Calculated properties

With DFT-r2SCAN, we obtain for LiPt(SO4)2 (C2/m, #12) an electron mass (along b) of 0.80 m_e and an electron mass (along a) of 3.7 m_e.